Computed values

Crystal & Space group & Case & Theory & Remark & ¹⁷⁷Hf principal hyperfine coupling constant (smallest in magnitude) [MHz] & Hafnium-177 hyperfine interaction tensor eigenvalue with the middle absolute value [MHz] & ¹⁷⁷Hf A-tensor eigenvalue of largest magnitude [MHz] \\
\hline
monoclinic HfO2 & P21/c & Al on Hf's site next to N on O's site, charge -1, spin 1/2, on the O site with 3 Hf at a mean 2.08 Å, about C1 symmetry, nucleus: Hf with 6 O at 2.03 to 2.28 Å and 1 N at 2.17 Å, 2.17 Å from the atom with the most spin & hybrid DFT (HSE06) & this charge is never the stable one; the isotropic part lacks core polarization & -25.0 & -27.6 & -29.2 \\